DFT results

[one-shot HSE06 on r2SCAN+rVV10 orbitals and geometries] substrate-free Hf0.5Zr0.5O2 film with a thickness of 8 cation layers, cut parallel to the (001) plane of the polar Pca21 crystal, [001] polar axis, Hf and Zr on alternating atomic planes, coverage per 26 Å² of 1 OH⁻ (positive face) and 1 H⁺ (negative face) (remark: not checked against measurements; rough, as the bare film leaves this phase): reaction energy ΔE per +/− charge pair deposited on the surfaces of the adsorbate-free slab, with H2O as reactant (negative if downhill) = -0.179 eV
[one-shot HSE06 on r2SCAN+rVV10 orbitals and geometries] a free-standing (011) film of 8 cation layers cut from polar orthorhombic (Pca21) HfO2, polar axis c, with 1 × (O added as a peroxide) on each face per 37 Å² cell (remark: not checked against measurements; includes the effect of the field from its faces' net charge; the bare film is only metastable; it may have no barrier to the lower form; only metastable): ΔE per O added as peroxide (from bare film + O2, ΔE < 0 favourable) = 0.261 eV
[PBEsol on r2SCAN+rVV10 geometries] a free-standing (001) film of 6 cation layers cut from antipolar orthorhombic (Pbca) ZrO2, indexed on a 10.1 × 5.3 × 5.1 Å cell, with 2 × (O replaced by NH) on each face per 53 Å² cell (remark: not checked against measurements; the bare film is only metastable): energy of reaction of the bare film with NH3 to release H2O, per O replaced by NH (exothermic if negative) = 0.980 eV